Simulation summary

ScGaO3 (space group Cm) by MACE-MPA-0+D3(BJ) (machine-learned potential) → lowest q = 0 optical phonon frequency ν_opt (minus sign if imaginary) 58.75 cm-1